Calculated properties

wurtzite CdSe, -1.5% biaxial strain in the (11-20) plane by HSE06 => calculated E_g (direct) 1.579 eV; vs measured: CdSe (P63mc): band gap = 1.75 eV (n-type)